Task: estimate the LAK on r2SCAN geometries result for a Ga atom (bonded to 4 O; 3.96 Å from the defect) at an O vacancy holding one H (charge -1; as H on metal; the missing O was bonded to 3 In and 1 Ga; nearest metals Ga at 2.0 Å, In at 2.3 Å, In at 2.3 Å, In at 2.4 Å and Ga at 2.8 Å) in amorphous In-Ga-Zn-O (In:Ga:Zn = 2:3:1) (remark: such values missed their lab check; a learned potential made the glass; it may ionize in a larger cell; metals trap two of the electrons, and in HSE06 such forms are almost never as stable as charge +1; includes a lasting rearrangement of the glass).
Answer: ⁷¹Ga quadrupolar coupling constant C_Q 18.4 MHz